Computed values

Task: estimate the LDA result for TaMo3S7Se in P3m1.
Answer: calculated band gap Eg 0.00 eV

Task: estimate the LDA result for Ag7Ge in Fm-3m (with the lattice vectors of Pd7Ge).
Answer: calculated band gap Eg 0.00 eV